Computed values

crystal & case & functional & remark & result \\
\hline
the aqueous cleavage of the Si-H bond of Si(SiH3)3-H (a cluster model of silicon) by water & 3 further explicit waters, in pure water, associative path & PBE0-D3(BJ)/SMD//B3LYP-D4 & this method missed its lab check & Gibbs energy of the reactant complex relative to the separated reactants (25 °C) 21.8 kJ/mol; Gibbs energy of the intermediate relative to the separated reactants (adduct, 25 °C) 119.0 kJ/mol; Gibbs energy of the second transition state relative to the separated reactants (Si-H breaks and 2 H transfers, 25 °C) 131.3 kJ/mol; Gibbs energy of the product complex relative to the separated reactants (25 °C) -14.8 kJ/mol \\
oxidation of the Ge–Si bond in the SiGe cluster model Ge(SiH$_{3}$)(OH)$_{2}$-SiH$_{3}$ by HO$_{2}$⁻ in water & etchant conc. 1 M, multistep oxidation, 0 extra explicit H2O & ωB97M-V/C-PCM//B3LYP-D4 & this method missed its lab check; with so few waters the separated reactants lie too high, so the etchant seems too reactive & Gibbs energy of the reactant complex relative to the separated reactants (25 °C) -21.3 kJ/mol; Gibbs energy of the first transition state relative to the separated reactants (Si-O forms, 25 °C) -17.9 kJ/mol; Gibbs energy of the first intermediate relative to the separated reactants (with the bond whole, 25 °C) -66.9 kJ/mol; Gibbs energy of the second intermediate relative to the separated reactants (with the bond broken and nothing in its place, 25 °C) -79.5 kJ/mol; Gibbs energy of the third transition state relative to the separated reactants (Ge-O forms and O-O breaks, 25 °C) -37.7 kJ/mol; Gibbs energy of the product complex relative to the separated reactants (25 °C) -511.5 kJ/mol \\
aqueous cleavage of the Si-H bond of Si(BH3⁻)(SiH3)(OH)-H (a cluster model of silicon with boron) by F⁻ & with 3 extra explicit water molecules and 1 M etchant, via an associative route & ωB97M-V/C-PCM//B3LYP-D4 & this method missed its lab check; continuum solvation is poor at so high a charge & Gibbs energy of the reactant complex relative to the separated reactants (25 °C) 27.7 kJ/mol; Gibbs energy of the first transition state relative to the separated reactants (Si-F forms, 25 °C) 108.4 kJ/mol; Gibbs energy of the intermediate relative to the separated reactants (adduct, 25 °C) 94.8 kJ/mol; Gibbs energy of the second transition state relative to the separated reactants (Si-H breaks and 2 H transfers, 25 °C) 97.5 kJ/mol; Gibbs energy of the product complex relative to the separated reactants (25 °C) -29.7 kJ/mol \\
HBr-induced splitting of Ti(OH)$_{3}$-OTi(OH)$_{3}$ (TiO$_{2}$ model cluster) at its Ti–O bond under aqueous conditions & microsolvated by 3 additional H2O, c(preassociated etchant) = 1 mol/L, entering ligand first adds to the metal center & PBE0-D3(BJ)/SMD//B3LYP-D4 & this method missed its lab check; includes the metal's uptake of water; the metal may hold too few waters; forms with a further bridge, which can be much lower, were left out & Gibbs energy of the reactant complex relative to the separated reactants (25 °C) -21.1 kJ/mol; Gibbs energy of the first transition state relative to the separated reactants (Ti-Br forms and H transfer, 25 °C) 30.4 kJ/mol; Gibbs energy of the intermediate relative to the separated reactants (with the bond whole and a new group other than water on the metal, 25 °C) 21.0 kJ/mol; Gibbs energy of the second transition state relative to the separated reactants (Ti-O breaks, 25 °C) 36.1 kJ/mol; Gibbs energy of the product complex relative to the separated reactants (25 °C) 26.8 kJ/mol \\
the aqueous cleavage of the Si-O bond of Si(CH2NH2)(OH)2-OSiH3 (a cluster model of a low-k film or a silane's monolayer) by acid hydrolysis with H3O⁺ & 3 further explicit waters, etchant at 1 mol/L, associative path & ωB97M-V/C-PCM//B3LYP-D4 & this method missed its lab check & Gibbs energy of the reactant complex relative to the separated reactants (25 °C) -91.0 kJ/mol; Gibbs energy of the intermediate relative to the separated reactants (adduct, 25 °C) -13.3 kJ/mol; Gibbs energy of the product complex relative to the separated reactants (25 °C) -73.6 kJ/mol \\
rupture of the Si–N linkage upon OH⁻ attack on Si(NH$_{2}$)$_{2}$F–NHSiH$_{3}$ (a molecular model of silicon nitride) in aqueous media & 1 further explicit water, etchant at 1 mol/L, associative path & PBE0-D3(BJ)/SMD//B3LYP-D4 & this method missed its lab check; with so few waters the separated reactants lie too high, so the etchant seems too reactive & Gibbs energy of the reactant complex relative to the separated reactants (25 °C) 15.9 kJ/mol; Gibbs energy of the first transition state relative to the separated reactants (Si-O forms, 25 °C) 42.8 kJ/mol; Gibbs energy of the first intermediate relative to the separated reactants (adduct, 25 °C) -19.2 kJ/mol; Gibbs energy of the second intermediate relative to the separated reactants (adduct, 25 °C) 19.2 kJ/mol; Gibbs energy of the product complex relative to the separated reactants (25 °C) -38.5 kJ/mol \\
OH⁻-mediated Ge–Si bond scission in the SiGe model cluster Ge(GeH$_{3}$)(SiH$_{3}$)(OH)-SiH$_{3}$ in water & with 3 extra explicit water molecules and 1 M etchant, via an associative route & LC-ωPBE-D3(BJ)/SMD//B3LYP-D4 & this method missed its lab check & Gibbs energy of the reactant complex relative to the separated reactants (25 °C) 13.9 kJ/mol; Gibbs energy of the first transition state relative to the separated reactants (Ge-O forms and H transfer, 25 °C) 35.6 kJ/mol; Gibbs energy of the first intermediate relative to the separated reactants (adduct, 25 °C) 33.7 kJ/mol; Gibbs energy of the second intermediate relative to the separated reactants (with the bond broken and a new group on the center, 25 °C) 92.8 kJ/mol; Gibbs energy of the third transition state relative to the separated reactants (H transfer, 25 °C) 99.7 kJ/mol; Gibbs energy of the product complex relative to the separated reactants (25 °C) 11.0 kJ/mol \\
aqueous oxidation of the Si-Si bond of Si(OH)-Si across the dimer of a nine-atom cage cut from Si(100) and capped with H (a cluster model of silicon) by peracetic acid & microsolvated by 3 additional H2O, c(etchant) = 1 mol/L, oxidation in multiple steps & r2SCAN-D4/SMD//B3LYP-D4 & this method missed its lab check & Gibbs energy of the reactant complex relative to the separated reactants (25 °C) 11.4 kJ/mol; Gibbs energy of the intermediate relative to the separated reactants (adduct, 25 °C) 52.9 kJ/mol; Gibbs energy of the second transition state relative to the separated reactants (Si-O forms, Si-Si breaks and O-O breaks, 25 °C) 43.2 kJ/mol; Gibbs energy of the product complex relative to the separated reactants (25 °C) -483.0 kJ/mol \\
aqueous cleavage of the Si-C bond of SiF-CH2 at a corner of the cage Si4(CH2)6, whose other corners bear H (a cluster model of SiC) by OH⁻ & with 3 extra explicit water molecules and 1 M etchant, via an associative route & PBE0-D3(BJ)/SMD//B3LYP-D4 & this method missed its lab check & Gibbs energy of the reactant complex relative to the separated reactants (25 °C) 34.3 kJ/mol; Gibbs energy of the first transition state relative to the separated reactants (Si-O forms, 25 °C) 87.8 kJ/mol; Gibbs energy of the intermediate relative to the separated reactants (adduct, 25 °C) 65.1 kJ/mol; Gibbs energy of the second transition state relative to the separated reactants (Si-C breaks and H transfer, 25 °C) 124.5 kJ/mol; Gibbs energy of the product complex relative to the separated reactants (25 °C) -67.0 kJ/mol \\
the aqueous cleavage of the Ti-N bond of Ti(OH)3-NH2 (a cluster model of the oxidised surface of a nitride of Ti) by HCl & 3 further explicit waters, etchant at 1 mol/L, its parts already together, a path on which the metal first binds the new group & ωB97M-V/C-PCM//B3LYP-D4 & this method missed its lab check; includes the metal's uptake of water; the metal may hold too few waters & Gibbs energy of the reactant complex relative to the separated reactants (25 °C) -67.7 kJ/mol; Gibbs energy of the first transition state relative to the separated reactants (Ti-Cl forms, 25 °C) 45.5 kJ/mol; Gibbs energy of the first intermediate relative to the separated reactants (with the bond whole and a new group other than water on the metal, 25 °C) 28.3 kJ/mol; Gibbs energy of the second transition state relative to the separated reactants (2 H transfers, 25 °C) 40.8 kJ/mol; Gibbs energy of the second intermediate relative to the separated reactants (with the bond whole and a new group other than water on the metal, 25 °C) -67.4 kJ/mol; Gibbs energy of the third transition state relative to the separated reactants (Ti-N breaks, 25 °C) -28.0 kJ/mol \\
the aqueous cleavage of the Ge-S bond of GeH2(OH)-SGeH3 (a cluster model of GeS2) by HF & 3 further explicit waters, etchant at 1 mol/L, associative path & ωB97M-V/C-PCM//B3LYP-D4 & this method missed its lab check & Gibbs energy of the reactant complex relative to the separated reactants (25 °C) 25.3 kJ/mol; Gibbs energy of the first transition state relative to the separated reactants (Ge-F forms and 2 H transfers, 25 °C) 60.0 kJ/mol; Gibbs energy of the intermediate relative to the separated reactants (adduct, 25 °C) 58.4 kJ/mol; Gibbs energy of the second transition state relative to the separated reactants (Ge-S breaks and H transfer, 25 °C) 74.8 kJ/mol; Gibbs energy of the product complex relative to the separated reactants (25 °C) 37.7 kJ/mol \\
aqueous oxidation of the Si-P bond of SiH2(OH)-PH2 (a cluster model of phosphorus-doped silicon) by H2O2 & microsolvated by 3 additional H2O, c(etchant) = 1 mol/L, oxidation in multiple steps & PBE0-D3(BJ)/SMD//B3LYP-D4 & this method missed its lab check & Gibbs energy of the reactant complex relative to the separated reactants (25 °C) 18.4 kJ/mol; Gibbs energy of the first intermediate relative to the separated reactants (adduct, 25 °C) 71.4 kJ/mol; Gibbs energy of the second transition state relative to the separated reactants (H transfer, 25 °C) 82.6 kJ/mol; Gibbs energy of the second intermediate relative to the separated reactants (adduct, 25 °C) 45.7 kJ/mol; Gibbs energy of the third transition state relative to the separated reactants (P-O forms, Si-P breaks, O-O breaks and 2 H transfers, 25 °C) 87.7 kJ/mol; Gibbs energy of the product complex relative to the separated reactants (25 °C) -387.3 kJ/mol \\
aqueous cleavage of the Sn-O bond of Sn(CH3)(OH)2-OSn(OH)2CH3 (a cluster model of a tin-oxo resist) by water (helped by NH3) & 1 M etchant, +3 explicit H2O, hydrolytic cleavage & PBE0-D3(BJ)/SMD//B3LYP-D4 & this method missed its lab check; includes the metal's uptake of water; the metal may hold too few waters; forms with a further bridge, which can be much lower, were left out & Gibbs energy of the reactant complex relative to the separated reactants (25 °C) -14.7 kJ/mol; Gibbs energy of the product complex relative to the separated reactants (25 °C) -13.1 kJ/mol \\
the aqueous cleavage of the Si-O bond of Si(OH)2F-OSi(OH)3 (a cluster model of SiO2) by water & 3 further explicit waters, in pure water, associative path & LC-ωPBE-D3(BJ)/SMD//B3LYP-D4 & this method missed its lab check & Gibbs energy of the reactant complex relative to the separated reactants (25 °C) 3.8 kJ/mol; Gibbs energy of the first transition state relative to the separated reactants (Si-O forms, 25 °C) 37.5 kJ/mol; Gibbs energy of the first intermediate relative to the separated reactants (adduct, 25 °C) 28.8 kJ/mol; Gibbs energy of the second intermediate relative to the separated reactants (adduct, 25 °C) 48.1 kJ/mol; Gibbs energy of the third intermediate relative to the separated reactants (adduct, 25 °C) 48.9 kJ/mol; Gibbs energy of the fourth transition state relative to the separated reactants (Si-O breaks, 25 °C) 53.0 kJ/mol \\
aqueous cleavage of the Si-O bond of Si(OSiH3)2(SiH3)-OSiH3 (a cluster model of silicon's native oxide) by water (helped by H3PO4) & 3 additional explicit water molecules, 1 M etchant, direct pathway without adduct formation & ωB97M-V/SMD//B3LYP-D4 & this method missed its lab check & Gibbs energy of the reactant complex relative to the separated reactants (25 °C) 34.8 kJ/mol; Gibbs energy of the transition state relative to the separated reactants (Si-O forms, Si-O breaks and 3 H transfers, 25 °C) 96.8 kJ/mol; Gibbs energy of the product complex relative to the separated reactants (25 °C) 36.4 kJ/mol \\
aqueous-phase reaction of OH⁻ with SiH$_{2}$(OH)-SiH$_{3}$ (Si cluster model) that breaks the Si-Si bond & with 3 extra explicit water molecules and 1 M etchant, via an associative route & DLPNO-CCSD(T)/CBS//B3LYP-D4 plus ωB97M-V/SMD solvation & this method missed its lab check & Gibbs energy of the reactant complex relative to the separated reactants (25 °C) -12.0 kJ/mol; Gibbs energy of the first transition state relative to the separated reactants (Si-O forms, 25 °C) 46.5 kJ/mol; Gibbs energy of the first intermediate relative to the separated reactants (adduct, 25 °C) 16.9 kJ/mol; Gibbs energy of the second transition state relative to the separated reactants (Si-Si breaks, 25 °C) 23.9 kJ/mol; Gibbs energy of the second intermediate relative to the separated reactants (with the bond broken and a new group on the center, 25 °C) -7.2 kJ/mol; Gibbs energy of the third transition state relative to the separated reactants (H transfer, 25 °C) -3.5 kJ/mol \\